{"formula": "zircon-type HfSiO4", "case": "complex formed by a substitutional Ti impurity at the Hf site and interstitial H (Ti(Hf)–H(i)), lowest-energy configuration for each charge state", "xc": "r2SCAN", "remark": "the supercell may bias an open shell's anisotropy; not checked against measurements", "lowest principal value of the elastic dipole (positive if it expands the crystal) (charge 0) [eV]": -1.8, "middle principal value of the elastic dipole (positive if it expands the crystal) (charge 0) [eV]": 0.0, "highest principal value of the elastic dipole (positive if it expands the crystal) (charge 0) [eV]": 3.5}
{"formula": "diamond cubic Si", "sg": "Fd-3m", "case": "In on Si's site next to interstitial Fe, in its lowest form at each charge", "xc": "HSE06", "lowest principal value of the elastic dipole (positive if it expands the crystal) (charge +1, Fermi level at the valence band top) [eV]": 8.1, "middle principal value of the elastic dipole (positive if it expands the crystal) (charge +1, Fermi level at the valence band top) [eV]": 12.7, "highest principal value of the elastic dipole (positive if it expands the crystal) (charge +1, Fermi level at the valence band top) [eV]": 12.9}